r²SCAN predicts that a Ga atom (bonded to 5 O; 3.84 Å from the defect) at interstitial H (charge -1; as a hydroxyl; nearest metals Zn at 2.4 Å, Zn at 2.4 Å, Ga at 2.5 Å, In at 2.9 Å and Ga at 2.9 Å) in underdense amorphous InGaZnO₄ of density 5.53 g/cm³ (remark: such values missed their lab check; a learned potential made the glass; metals trap two of the electrons, and in HSE06 such forms are almost never as stable as charge +1; includes a lasting rearrangement of the glass) has a C_Q(⁷¹Ga) of 12.9 MHz and an EFG tensor asymmetry of 0.76.